r2SCAN+rVV10 gives a Cl atom (bonded to Al; one of 3 alike) of intact adsorbed AlCl3 on α-cristobalite SiO2(101) with surface Si-H at 4.9 per square nanometre (at a coverage of 0.61/nm²) an internuclear distance of the chlorine-aluminum bond of 2.11 Å and a height along the surface normal, measured from the adsorbate-free slab's topmost heavy atom of 2.7 Å.